DFT results

LaRhAsF in P4/nmm, (101) facet, thickness t = 7.3 Å
functional: DFT-HSE06
E_vac − E_VBM: 3.19 eV

Cs2AuH5 in I4mm, (100) surface, 9.3 Å film
functional: DFT-HSE06
E_vac − E_VBM: 3.59 eV

LiSrBi in P4/nmm, (100) facet, thickness t = 4.8 Å
functional: MVS
E_vac − E_VBM: 3.15 eV

PbVO₃Cl in Pnma, (001) facet, thickness t = 10.7 Å
functional: DFT-r2SCAN
E_vac − E_VBM: 7.55 eV

Nb2O3 in R-3, (10-11) surface, 12.5 Å film
functional: DFT-r2SCAN
E_vac − E_VBM: 4.57 eV

Li₂O in P4₂/mnm, (001) facet, thickness t = 9.2 Å
functional: HISS
E_vac − E_VBM: 6.35 eV

ZrSnO₄ in C2/c, (001) facet, thickness t = 7.6 Å
functional: TASK
E_vac − E_VBM: 6.55 eV

UO₂F₂ in R3̄m, two-dimensional structure, layer number N = 1
functional: HISS
E_vac − E_VBM: 11.30 eV

CaInO₂Cl in C2/m, (100) facet, thickness t = 21.6 Å
functional: vdW-DF-cx
E_vac − E_VBM: 6.43 eV

Ba₂AgSbO₆ in I4/m, (100) facet, thickness t = 8.4 Å
functional: DFT-HSE06
E_vac − E_VBM: 6.50 eV

La₃NOS₂ in C2/m, (110) facet, thickness t = 7.8 Å
functional: HISS+SOC
E_vac − E_VBM: 4.67 eV

YBiO₄ in C2/c, (010) facet, thickness t = 5.5 Å
functional: vdW-DF3-opt2
E_vac − E_VBM: 7.17 eV

YScCSe in R3m, (112̄0) facet, thickness t = 5.4 Å
functional: DFT (LDA)
E_vac − E_VBM: 3.65 eV

Y₂ScN₃ in Immm, (010) facet, thickness t = 9.5 Å
functional: r²SCAN+SOC
E_vac − E_VBM: 3.31 eV

Ba₂TbSbO₆ in Fm3̄m, (110) facet, thickness t = 8.9 Å
functional: DFT-HSE06
E_vac − E_VBM: 5.12 eV

ScAgTe₂ in R3m, (112̄0) facet, thickness t = 4.2 Å
functional: HISS+SOC
E_vac − E_VBM: 6.20 eV

SnGeO₄ in Pmmm, (001) facet, thickness t = 9.8 Å
functional: SCAN
E_vac − E_VBM: 7.02 eV

Al₅NP₃As in Imm2, (010) facet, thickness t = 3.8 Å
functional: DFT-HSE06
E_vac − E_VBM: 5.93 eV

CsCdTlCl₆ in P312, (112̄0) facet, thickness t = 13.6 Å
functional: SCAN+rVV10
E_vac − E_VBM: 7.55 eV

MnS6F2 in C2/m, sheet, 1 layer
functional: PBEsol+SOC
remark: not the ground state
E_vac − E_VBM: 4.84 eV

K2NaNbO4 in I-4, (100) surface, 5.7 Å film
functional: BEEF-vdW
E_vac − E_VBM: 4.93 eV

Rb₃HCl₂ in P3̄m1, (101̄0) facet, thickness t = 11.7 Å
functional: DFT-r2SCAN
E_vac − E_VBM: 3.68 eV

CdZn₂Se₂Te in P3m1, (112̄0) facet, thickness t = 8.4 Å
functional: DFT-r2SCAN
E_vac − E_VBM: 5.81 eV

BaPdS₂ in Cmcm, (110) facet, thickness t = 11.3 Å
functional: DFT-HSE06
E_vac − E_VBM: 4.21 eV